DFT results

We ran GGA-PBEsol on Na substituting for In in chalcopyrite CuInS2 (I-42d) (1 in 10) (remark: doubtful: the moment doesn't fit the electron count, so bands are partly filled on this k-mesh) and found that its net spin moment of the cell is 0.642 μB and its largest spin moment on one atom is 0.036 μB.
We ran GGA-PBEsol on a neutral K vacancy in Cs3KS2 (P-4m2) (24-atom cell) and found that its computed widest gap near the Fermi level is 2.084 eV and its computed gap between filled and empty levels is 0.000 eV.
We ran GGA-PBEsol on a (11-20)-oriented BiCdSb surface (P3m1) (film thickness 6.4 Å) and found that its mean distance to the nearest neighbour is 2.883 Å, its distance between the film's outermost nuclei is 4.769 Å and its shortest distance between two atoms is 2.819 Å.
When a neutral Pd vacancy (next to 2 Au, 8 Pd and 2 Pt) in PtPd6Au (P4/mmm) (32-atom cell) is calculated with HSE06 hybrid DFT, the density of states within about 0.4 eV of the Fermi level is 1.015 states/eV per atom.